Computed values

crystal & system & functional & remark & result \\
\hline
hydroxylated (101) face of α-cristobalite SiO$_2$ with 4.9 OH nm⁻² present as single silanols & band of the O-H stretch of weakly hydrogen-bonded OH bonded to Si (the highest in wavenumber of 3 such; one mode per cell) at the reacting site after the step Hf-O-H* + HfCl4 → Hf-O-HfCl3* + HCl (earlier: HfCl4 binds at O-H and loses Cl as HCl, then H2O replaces the grafted group's Cl with OH, releasing HCl (three times)), 1.6 nm² surface cell & GGA-PBEsol & the product may have lower forms & mean bond distance of the stretching bonds 0.979 Å \\
adsorbate-free Cu(100) & band of the antisymmetric C-H stretch of CH3 bonded to N (2 modes per cell) at the reacting site after the step SiMe3(NMe2) → SiMe3* + NMe2*, 1.0 nm² surface cell & GGA-PBEsol & the product may have lower forms & mean bond distance of the stretching bonds 1.111 Å \\
Si$_{0.5}$Ge$_{0.5}$(100), with OH on each dimer's Si and H on its Ge, on alternate sides of the row & band of the Mo-O stretch of O bonded to Mo and Si (mixed with the Si-O stretch of O bonded to Mo and Si; one mode per cell) at the reacting site after the step O-H* + MoO2Cl2 → O-MoO2Cl* + HCl, 1.2 nm² surface cell & GGA-PBEsol & one random arrangement of the alloy; the product may have lower forms & mean bond distance of the stretching bonds 1.831 Å \\
adsorbate-free Rh(111) & band of the symmetric Rh-Si stretch of SiH bonded to three Rh (one mode per cell) at the reacting site before the step SiH3* → SiH2* + H* (earlier: SiH4 dissociates at its bond to H), 1.0 nm² surface cell & GGA-PBEsol & two H had left the Si atom beforehand, which the equation doesn't show & mean bond distance of the stretching bonds 2.285 Å \\
amorphous InGaZnO$_4$ slab bearing 6.9 OH per square nanometer of surface & band of the antisymmetric W-F stretch of F bonded to W (the higher in wavenumber of 2 such; one mode per cell) at the reacting site before the step O-WF5* + H2O → O-WF4(OH)* + HF (earlier: WF6 binds at O-H and loses F as HF), 1.2 nm² surface cell & GGA-PBEsol & one small patch, and a learned potential made the glass & mean bond distance of the stretching bonds 1.912 Å \\
Si(100)-(2×1), with one OH and one H on each dimer, and every OH on the same side of the row & band of the C-C stretch of CH3 bonded to C (mixed with the N-C stretch of CH2 bonded to C and N; the lower in wavenumber of 2 such; one mode per cell) at the reacting site after the step O-H* + Hf(NEtMe)4 → O-Hf(NEtMe)3* + HNEtMe, 1.2 nm² cell & GGA-PBEsol & the product may have lower forms & mean bond distance of the stretching bonds 1.523 Å \\
GaN(10$\bar{1}$0) slab with a single H adsorbed on every top-layer N and a single NH$_2$ on every top-layer Ga & band of the symmetric N-H stretch of weakly hydrogen-bonded NH2 bonded to Ga (4 modes per cell) at the reacting site before the step N-H* + HfCl4 → N-HfCl3* + HCl, 1.0 nm² surface cell & GGA-PBEsol & - & mean bond distance of the stretching bonds 1.032 Å \\
hydroxyl-terminated α-Al$_2$O$_3$(0001) (15.3 μ-OH/nm²) & band of the Al-O stretch of OH bonded to two Al (one mode per cell) at the reacting site after the step O-HfCl3* + H2O → O-HfCl2(OH)* + HCl (earlier: HfCl4 binds at O-H and loses Cl as HCl), 1.4 nm² surface cell & r²SCAN+rVV10 & the product may have lower forms & mean bond distance of the stretching bonds 1.799 Å; longitudinal interatomic force constant (Cartesian IFC) of the bond 11.9 eV/Å² \\
(0001) surface of β-Si$_3$N$_4$ bearing 6.0 NH$_2$ and 6.0 NH per square nanometer & band of the N-H stretch of weakly hydrogen-bonded NH bonded to two Si (one mode per cell) at the reacting site after the step N-H* + MoCl5 → N-MoCl4* + HCl, 1.5 nm² surface cell & rev-vdW-DF2 & other bonds also changed, which the equation doesn't show; the product may have lower forms & mean bond distance of the stretching bonds 1.026 Å \\
hydroxylated m-ZrO$_2$(001) with 7.5 bridging OH/nm² & band of the O-H stretch of weakly hydrogen-bonded OH bonded to two Zr (one mode per cell) at the reacting site after the step O-H* + MoO2Cl2 → O-MoO2Cl* + HCl, 1.1 nm² surface cell & r²SCAN+rVV10 & the product may have lower forms & mean bond distance of the stretching bonds 0.966 Å; longitudinal interatomic force constant (Cartesian IFC) of the bond 46.9 eV/Å²; d(H···Cl) 2.44 Å \\
hydroxylated ($\bar{1}$11)-oriented monoclinic HfO$_2$ surface with 2.3 × 10¹⁴ terminal and 2.3 × 10¹⁴ bridging OH per cm² & band of the symmetric C-H stretch of CH3 bonded to In (2 modes per cell) at the reacting site after the step O-H* + InMe3 → O-InMe2* + CH4, 1.3 nm² surface cell & rev-vdW-DF2 & the product may have lower forms & mean bond distance of the stretching bonds 1.101 Å \\
Mo(110)-(2×1)-O surface, 0.5 ML O in threefold hollows & band of the Mo-N stretch of NH2 bonded to Mo and N (mixed with the skeletal bend at NH bonded to two Mo and N; one mode per cell) at the reacting site after the step N2H4 → NHNH2* + H* (N2H4 dissociates at a bond to H), 1.1 nm² surface cell & r²SCAN+rVV10 & the product may have lower forms & mean bond distance of the stretching bonds 2.284 Å; longitudinal interatomic force constant (Cartesian IFC) of the bond 4.4 eV/Å²; participation of the named motion in the band 36 % \\